Within r2SCAN, Ba2SSe [P4/mmm] (remark: without LO-TO splitting) is found to have a maximum zone-center phonon frequency (no LO-TO splitting) of 149 cm^-1. HfIrAuIn [F-43m] was studied in PBEsol, where its ρ × λ (directional average) equals 11.72 10⁻¹⁶ Ω m². Hf4C3O [Cmmm] was studied in PBEsol, where its V/N equals 12.1 Å^3/atom. Within PET-OMat-S (machine-learned potential), MgYSn2 [P4/mmm] (+1.5% shear strain between [001] and [110]) (remark: without LO-TO splitting) is found to have a maximum zone-center phonon frequency (no LO-TO splitting) of 203 cm^-1.